DFT results

monoclinic Cd2Al8Sb2AsP5Se2 (Pm) / HSE06 hybrid DFT / mixing enthalpy with respect to Pm CdAl4SbAs3Se and Pm CdAl4SbP3Se -0.024 meV/atom